Computed values

Calculations on a (110) thin film of IrCoCuAl (about 8 Å thick, with Ga for the outermost Al) with HSE03 yield a net magnetization of 0.47 μB per atom.

With r2SCAN meta-GGA, we obtain for SrLaCo2O5 [P4/mmm] a net magnetization of 0.65 μB per atom.